{"formula": "RbBrI6", "sg": "R-3m", "xc": "LDA", "calculated smallest direct gap [eV]": 0.918}
{"formula": "orthorhombic Ni2AgCu5", "sg": "Pmm2, No. 25", "case": "-2% [100] uniaxial strain", "xc": "HISS", "calculated band gap [eV]": 0.00}
{"formula": "SiC", "sg": "P-4m2", "case": "+1% biaxial strain in the (001) plane, other dimensions held", "xc": "r2SCAN", "density of states within about 0.2 eV of the Fermi level [states/eV per atom]": 0.254, "energy relative to the unstrained cell [meV/atom]": 2.242, "mean in-plane stress, positive in tension [GPa]": 3.251}
{"formula": "orthorhombic Ag2SiTe3", "sg": "Imm2, No. 44", "xc": "SCAN+rVV10", "formation energy [eV per atom]": -0.02}
{"formula": "orthorhombic CdZn4SeTe4", "sg": "Imm2, No. 44", "xc": "r²SCAN+rVV10", "formation energy [eV per atom]": -0.57}
{"formula": "tetragonal Cs2AgCuBr6", "sg": "I4/mmm, No. 139", "case": "(001) plane strained biaxially by +3%, remaining dimensions unchanged", "xc": "vdW-DF-cx", "energy relative to the unstrained cell [meV/atom]": 11.04, "mean in-plane stress, positive in tension [GPa]": 1.766}
{"formula": "tetragonal CoIn6", "sg": "P4/mmm, No. 123", "case": "-1% [100] uniaxial strain", "xc": "BEEF-vdW", "density of states within about 0.2 eV of the Fermi level [states/eV per atom]": 0.642}
{"formula": "monoclinic La2Mo2C3", "sg": "C2/m, No. 12", "case": "(100) plane strained biaxially by +3%, remaining dimensions unchanged", "xc": "TM", "calculated band gap [eV]": 0.00}
{"formula": "tetragonal La2Mg5Si3", "sg": "P4mm, No. 99", "xc": "r²SCAN+D4", "formation energy [eV per atom]": -0.43}
{"formula": "orthorhombic In3Al2P3Sb2", "sg": "Imm2, No. 44", "case": "uniaxial ε_[100] = +1%, ε⊥ = 0", "xc": "MACE-MPA-0 (machine-learned potential)", "energy relative to the unstrained cell [meV/atom]": 0.873, "uniaxial stress, positive in tension [GPa]": 1.011}
{"formula": "monoclinic Cu2SiS3", "sg": "Cc", "case": "at 5 GPa", "xc": "PET-OMat-S+D3(BJ) (machine-learned potential)", "volume [Å³ per atom]": 16.3}
{"formula": "triclinic Ga5NPAs3", "sg": "P1, No. 1", "case": "Cm site ordering, fraction of unlike pairs = 42%", "xc": "r2SCAN", "volume [Å³ per atom]": 19.5}